Calculated properties

r2SCAN+D4 gives Sb4 Te3 (R-3m, no. 166) a density ρ of 6.37 g/cc, an energy relative to competing phases of 2 meV per atom and a total DOS at the Fermi energy of 0.04 per eV per atom.